First-principles data

At the HSEsol level, the (11-20) surface of Mg2PbF6 (P-31m) (10.6 Å film) shows an electron affinity (EA) of 2.1 eV.
At the LDA+U level, a trigonal BaMnWO6(11-20) slab (P312, #149) (7.6 Å film) shows an electron affinity (EA) of 5.1 eV.